DFT results

DFT-PBEsol run on HfNbO8Ti2 in P422, (100) plane strained biaxially by -2.4% (remark: doubtful: the cells may differ in a second way, such as a distortion that only some of them made, so their differences needn't come from the stated change) finished: density of electronic states g(E) within roughly 0.4 eV on either side of the Fermi level = 0.290 states/eV per atom, degree of spin polarisation around E_F = 66.21 %, elastic strain energy = 16.22 meV per atom, mean in-plane stress (negative in compression) = -11.88 GPa
DFT-PBEsol run on AuSi3Sr in I4mm finished: density of electronic states g(E) within roughly 0.2 eV on either side of the Fermi level = 0.250 states/eV per atom